Computed values

According to r2SCAN ΔSCF, an O atom (neighbours Ga at 1.87 Å (which has 4 O), Ga at 1.92 Å (4 O), Ga at 2.12 Å (5 O); 3.95 Å from the defect) at an O vacancy (charge +2; the missing O was bonded to 1 In and 2 Ga; nearest metals Ga at 2.4 Å, In at 2.5 Å, Ga at 2.9 Å, Ga at 2.9 Å and Ga at 3.3 Å) in amorphous oxide with a metal composition of In:Ga:Zn = 1:4:1 (remark: not checked against measurements; a learned potential made the glass; without the cell's charged background, about 0.2 eV higher per unit of positive charge) has a core-level O 1s binding-energy shift (relative to its element's mean in the defect-free film) of 0.23 eV. At the LAK ΔSCF on r2SCAN geometries level, an O atom (of a hydroxyl; neighbours Zn at 1.91 Å (which has 4 O), Zn at 2.03 Å (4 O), In at 2.28 Å (6 O); H at 1.017 Å; 1.02 Å from the defect) at interstitial H (charge -1; as a hydroxyl; nearest metals Zn at 2.4 Å, In at 2.5 Å, Zn at 2.7 Å, Zn at 2.7 Å and In at 2.9 Å) in amorphous oxide with a metal composition of In:Ga:Zn = 2:1:2 (remark: a learned potential made the glass; metals trap two of the electrons, and in HSE06 such forms are almost never as stable as charge +1; includes a lasting rearrangement of the glass; without the cell's charged background, about 0.2 eV higher per unit of positive charge) shows a core-level O 1s binding-energy shift (relative to its element's mean in the defect-free film) of 1.68 eV. At the r2SCAN ΔSCF level, an O atom (of a hydroxyl; neighbours Ga at 1.97 Å (which has 4 O), In at 2.19 Å (6 O); H at 0.969 Å; 0.97 Å from the defect) at interstitial H (charge -1; as a hydroxyl; nearest metals Ga at 2.4 Å, Ga at 2.5 Å, Zn at 2.5 Å, Ga at 2.8 Å and In at 2.8 Å) in a-InGaZnO4 model prepared by cooling at 3 K/ps (remark: a learned potential made the glass; the structure isn't a minimum in HSE06; metals trap two of the electrons, and in HSE06 such forms are almost never as stable as charge +1; includes a lasting rearrangement of the glass; without the cell's charged background, about 0.2 eV higher per unit of positive charge) shows a core-level O 1s binding-energy shift (relative to its element's mean in the defect-free film) of 0.94 eV. According to HSE06 ΔSCF on r2SCAN+rVV10 geometries, an O atom (bonded to H and C, and to Hf of the surface; donating an H bond to O) of intact adsorbed acetic acid on bare monoclinic HfO2(001) (coverage 0.95 per nm²) (remark: not checked against measurements; the surface is metastable, as it has a lower form; at best metastable, as a reacted form is lower; a bond of the surface opens) has a core-level O 1s binding-energy shift (relative to O bonded to H and C in gaseous AcOH) of -1.42 eV. At the LAK ΔSCF on r2SCAN geometries level, an O atom (neighbours Zn at 1.91 Å (which has 4 O), Zn at 1.93 Å (4 O), Zn at 2.01 Å (4 O), Ga at 2.23 Å (5 O)) in amorphous oxide with a metal composition of In:Ga:Zn = 1:3:2 (quenched, defect-free, sample ID 5) (remark: not checked against measurements; a learned potential made the glass) shows a core-level O 1s binding-energy shift (relative to its element's mean in the defect-free film) of -0.54 eV. According to PBEsol ΔSCF on r2SCAN geometries, an O atom (bonded to 3 Ti at 1.88 to 2.05 Å; bonded to the added Ti; 1.8 Å into the monoclinic ZrO2(010) from the electrode's outer plane) at Ti on Zr's site (3.0 Å into the monoclinic ZrO2(010) from the electrode's outer plane) in a stack of TiN(001)/m-ZrO2(010)/TiN(001) stack with 5.5 extra O atoms per nm² (remark: atoms' shifts narrowly missed their lab check; one small model of the interface) has a core-level O 1s binding-energy shift (relative to the same atom without the defect) of 0.18 eV, an initial-state part of the O 1s shift (relative to the same atom without the defect) of 0.30 eV and a final-state (screening) part of the O 1s shift (relative to the same atom without the defect) of -0.12 eV. At the r2SCAN ΔSCF level, an O atom (neighbours Ga at 1.85 Å (which has 4 O), In at 2.08 Å (5 O), In at 2.10 Å (6 O); 2.51 Å from the defect) at interstitial H (charge -1; as H on metal; nearest metals In at 1.8 Å, In at 2.1 Å, Zn at 2.6 Å, Ga at 3.1 Å and In at 3.2 Å) in amorphous In-Ga-Zn oxide (In:Ga:Zn = 3:1:2) (remark: not checked against measurements; a learned potential made the glass; usually not the lowest form at this charge; without the cell's charged background, about 0.2 eV higher per unit of positive charge) shows a core-level O 1s binding-energy shift (relative to its element's mean in the defect-free film) of -0.24 eV. According to r2SCAN ΔSCF, a vacancy of Zr in ZrSiO4 (I41/amd) (charge -2, atom: O with 1 O at 1.49 Å and 1 Si at 1.70 Å, 1.9 Å from the defect) (remark: such values missed their lab check; less sure, as charge may have moved towards the hole) has a core-level O 1s binding-energy shift (relative to the perfect crystal) of 1.47 eV and a final-state (screening) part of the O 1s shift (relative to the perfect crystal) of -0.13 eV. At the PBEsol ΔSCF on HSE06 geometries level, an O atom (bonded to 3 Al at 1.74 to 1.87 Å; 3.6 Å from the defect's centre; 2.9 Å into the amorphous Al2O3 from the interface at the Ga face (0001) of GaN) at an O vacancy (charge +2; 2.7 Å into the amorphous Al2O3 from the interface at the Ga face (0001) of GaN) in a stack of Al2O3 film on the GaN(0001) substrate (remark: atoms' shifts narrowly missed their lab check; one small model of the interface; the glass has partly ordered; includes a wider rearrangement of the stack; atoms move off their sites) shows a core-level O 1s binding-energy shift (relative to the same atom without the defect) of 1.10 eV, an initial-state part of the O 1s shift (relative to the same atom without the defect) of 1.14 eV and a final-state (screening) part of the O 1s shift (relative to the same atom without the defect) of -0.04 eV. According to LAK ΔSCF on r2SCAN geometries, the O atom (of those within 4 Å) whose 1s level changes most at interstitial H (charge -1) in amorphous oxide with a metal composition of In:Ga:Zn = 2:2:1 (remark: not checked against measurements; a learned potential made the glass; without the cell's charged background, about 0.2 eV higher per unit of positive charge; some sites aren't minima in HSE06; some sites include a lasting rearrangement of the glass; most sites probably have a lower form) has a core-level O 1s binding-energy shift (relative to its element's mean in the defect-free film, mean over the 3 sites where it's bonded to 4 In) of -0.72 eV, a core-level O 1s binding-energy shift (relative to its element's mean in the defect-free film, mean over the 3 sites where it's bonded to 1 In and 2 Ga) of -0.22 eV and a core-level O 1s binding-energy shift (relative to its element's mean in the defect-free film, mean over the 4 sites where it's bonded to 1 In, 1 Ga and 1 Zn) of -0.45 eV. According to PBEsol ΔSCF on HSE06 geometries, an O atom (bonded to 1 Si at 1.63 Å, 1 Hf at 2.22 Å and 1 La at 2.63 Å; 0.4 Å into the amorphous SiO2 from the SiO2/HfO2 interface nearest the channel's lower face) in a stack of HfO2/SiO2 doped with La on (001)-oriented Si (remark: atoms' shifts narrowly missed their lab check; one small model of the interface) has a core-level O 1s binding-energy shift (relative to the mean line inside the amorphous SiO2 on the channel's upper face) of -1.12 eV, an initial-state part of the O 1s shift (relative to the mean line inside the amorphous SiO2 on the channel's upper face) of -0.47 eV and a final-state (screening) part of the O 1s shift (relative to the mean line inside the amorphous SiO2 on the channel's upper face) of -0.65 eV. At the HSE06 ΔSCF level, an O atom (bonded to 3 Hf at 2.04 to 2.16 Å; 1.8 Å from the defect's centre; 3.4 Å into the amorphous HfO2 from the interface) at an O vacancy (charge +2; 2.7 Å into the amorphous HfO2 from the interface) in a stack of all-amorphous HfO2-on-SiO2 stack (remark: atoms' shifts narrowly missed their lab check; one small model of the interface; includes a wider rearrangement of the stack) shows a core-level O 1s binding-energy shift (relative to the mean line inside the amorphous HfO2 without the defect) of 0.88 eV. At the LAK ΔSCF on r2SCAN geometries level, the O atom (of those within 4 Å) whose 1s level changes most at an O vacancy (charge +2) in amorphous oxide with a metal composition of In:Ga:Zn = 1:2:1 (remark: not checked against measurements; a learned potential made the glass; without the cell's charged background, about 0.2 eV higher per unit of positive charge; some sites include a lasting rearrangement of the glass) shows a core-level O 1s binding-energy shift (relative to its element's mean in the defect-free film, mean over 16 sites) of 0.35 eV, a core-level O 1s binding-energy shift (relative to its element's mean in the defect-free film, lowest of 16 sites) of -0.49 eV and a core-level O 1s binding-energy shift (relative to its element's mean in the defect-free film, highest of 16 sites) of 0.95 eV. According to r2SCAN ΔSCF on r2SCAN+rVV10 geometries, an O atom (in N2O; bonded to N, and to Si of the surface) of reacted N2O (turned into CH3N2O (with CH3 from the slab, on Si)) on α-cristobalite SiO2(101) slab terminated by 2.4 Me3SiO and 2.4 OH groups per nm² of surface (at a coverage of 0.61/nm²) (remark: not checked against measurements; one of several forms of this termination; other products may be lower) has a core-level O 1s binding-energy shift (relative to O bonded to N in gaseous N2O) of -4.37 eV, an initial-state part of the O 1s shift (relative to O bonded to N in gaseous N2O) of -2.19 eV and a final-state (screening) part of the O 1s shift (relative to O bonded to N in gaseous N2O) of -2.18 eV. According to HSE06 ΔSCF on r2SCAN geometries, an O atom (neighbours Ga at 1.94 Å (which has 5 O), In at 2.01 Å (5 O), In at 2.06 Å (4 O); 3.83 Å from the defect) at interstitial H (charge -1; as H on metal; nearest metals In at 1.9 Å, In at 1.9 Å, In at 2.8 Å, In at 3.0 Å and In at 3.3 Å) in amorphous In-Ga mixed oxide with a molar In-to-Ga ratio of 2:1 (remark: not checked against measurements; a learned potential made the glass; usually not the lowest form at this charge; includes a lasting rearrangement of the glass; without the cell's charged background, about 0.2 eV higher per unit of positive charge) has a core-level O 1s binding-energy shift (relative to its element's mean in the defect-free film) of -0.35 eV. At the HSE06 ΔSCF on r2SCAN geometries level, Ga on In's site next to interstitial O in bixbyite In2O3 (Ia-3) (charge 0, on the In site with 6 O at 2.13 to 2.23 Å, atom: O with 1 O at 1.49 Å, 1 Ga at 1.91 Å and 1 In at 2.27 Å, part of the defect) (remark: such values missed their lab check) shows a core-level O 1s binding-energy shift (relative to the perfect crystal) of 1.88 eV. According to r2SCAN ΔSCF, an O atom (neighbours Zn at 2.06 Å (which has 4 O), In at 2.14 Å (6 O), In at 2.15 Å (6 O), In at 2.20 Å (5 O)) in amorphous oxide with a metal composition of In:Ga:Zn = 4:2:3 (quenched, defect-free, sample ID 1) (remark: not checked against measurements; a learned potential made the glass) has a core-level O 1s binding-energy shift (relative to its element's mean in the defect-free film) of 0.08 eV. At the r2SCAN ΔSCF level, an O atom (bonded to 2 Al at 1.84 to 1.85 Å and 1 W at 2.17 Å; 3.1 Å from the defect's centre; 2.2 Å into the amorphous Al2O3 from the electrode's outer plane) at Al on W's site (in the electrode's outer plane) in a stack of W(110)/a-Al2O3/W(110) MIM structure with 6.2 added oxygen atoms per nm² (remark: atoms' shifts narrowly missed their lab check; one small model of the interface; the stack has a lower, rebuilt form; includes a wider rearrangement of the stack; the shift's zero is unsure by a few tenths of an eV) shows a core-level O 1s binding-energy shift (relative to the mean line 3 to 5.5 Å from the metal in the amorphous Al2O3 without the defect) of -1.53 eV. According to HSE06 ΔSCF, an O atom (bonded to 1 Zn at 1.89 Å, 1 Mg at 1.98 Å and 1 In at 2.05 Å; bonded to the added Mg; 2.1 Å into the amorphous InGaZnO4 from the interface) at Mg on Ga's site with added H (charge 0; 4.3 Å into the amorphous InGaZnO4 from the interface) in a stack of bilayer model 2 of a-SiO2 on top of a-InGaZnO4 (remark: atoms' shifts narrowly missed their lab check; one small model of the interface) has a core-level O 1s binding-energy shift (relative to the mean line inside the amorphous InGaZnO4 without the defect) of -0.80 eV. At the HSE06 ΔSCF level, an O atom (bonded to 1 Ga at 1.90 Å and 3 Hf at 2.10 to 2.49 Å; 0.9 Å into the amorphous HfO2 from the interface at the Ga face (0001) of GaN) in a stack of HfO2 on GaN(0001) (remark: atoms' shifts narrowly missed their lab check; one small model of the interface) shows a core-level O 1s binding-energy shift (relative to the mean line inside the amorphous HfO2) of 0.43 eV. At the HSE06 ΔSCF on r2SCAN geometries level, an O atom (of a hydroxyl; neighbours Zn at 2.10 Å (which has 4 O), In at 2.18 Å (6 O), In at 2.35 Å (5 O); H at 0.996 Å; 1.0 Å from the defect) at interstitial H (charge +1; as a hydroxyl; nearest metals Zn at 2.2 Å, Zn at 2.5 Å, In at 2.6 Å, In at 2.8 Å and In at 2.8 Å) in amorphous oxide with a metal composition of In:Ga:Zn = 1:1:2 (remark: a learned potential made the glass; without the cell's charged background, about 0.2 eV higher per unit of positive charge) shows a core-level O 1s binding-energy shift (relative to its element's mean in the defect-free film) of 1.27 eV. According to HSE06 ΔSCF on r2SCAN geometries, an O atom (neighbours Ga at 1.91 Å (which has 4 O), In at 2.18 Å (5 O), In at 2.29 Å (6 O), In at 2.36 Å (6 O); 3.76 Å from the defect) at an O vacancy (charge +2; the missing O was bonded to 2 In and 2 Ga; nearest metals In at 2.2 Å, Ga at 2.4 Å, In at 2.5 Å, Ga at 2.6 Å and Ga at 3.4 Å) in amorphous In-Ga mixed oxide with a molar In-to-Ga ratio of 3:1 (remark: not checked against measurements; a learned potential made the glass; includes a lasting rearrangement of the glass; without the cell's charged background, about 0.2 eV higher per unit of positive charge) has a core-level O 1s binding-energy shift (relative to its element's mean in the defect-free film) of 0.59 eV. At the r2SCAN ΔSCF on r2SCAN+rVV10 geometries level, an O atom (bonded to C and Hf) of intact adsorbed Hf(OMe)4 on clean W(110) (at a coverage of 0.88/nm²) (remark: not checked against measurements) shows a core-level O 1s binding-energy shift (relative to O bonded to C and Hf in gaseous Hf(OMe)4, after adding the adsorbate-free surface's work function) of -0.54 eV, an initial-state part of the O 1s shift (relative to O bonded to C and Hf in gaseous Hf(OMe)4, after adding the adsorbate-free surface's work function) of 1.40 eV and a final-state (screening) part of the O 1s shift (relative to O bonded to C and Hf in gaseous Hf(OMe)4, after adding the adsorbate-free surface's work function) of -1.94 eV. At the PBEsol ΔSCF on HSE06 geometries level, an O atom (bonded to 1 Al at 1.75 Å and 2 Hf at 2.08 to 2.13 Å; 2.1 Å from the defect's centre; 0.6 Å into the amorphous Al2O3 from the interface) at an O vacancy (charge +2; 1.9 Å into the amorphous Al2O3 from the interface) in a stack of amorphous HfO2 on amorphous Al2O3 (remark: atoms' shifts narrowly missed their lab check; one small model of the interface; includes a wider rearrangement of the stack) shows a core-level O 1s binding-energy shift (relative to the same atom without the defect) of 0.29 eV, an initial-state part of the O 1s shift (relative to the same atom without the defect) of 0.32 eV and a final-state (screening) part of the O 1s shift (relative to the same atom without the defect) of -0.03 eV.